Calculations on gaseous Ru(PH3)⁺ (quartet, cation of: (phosphine)ruthenium) with PBE0-D3(BJ)//ωB97X-D3(BJ) (remark: the doublet is spin-contaminated, so the true gap may differ much) yield an electronic energy of the S = 1/2 state relative to the S = 3/2 state of 0.60 eV.

Calculations on the gas-phase dissociative ionization e⁻ + BF3(NCMe) → BF3 + MeCN⁺ + 2 e⁻ (NCMe: acetonitrile) with ωB97M-V//ωB97X-D3(BJ) (remark: not checked against measurements) yield a thermodynamic energy threshold E_thr at 0 K of 12.17 eV.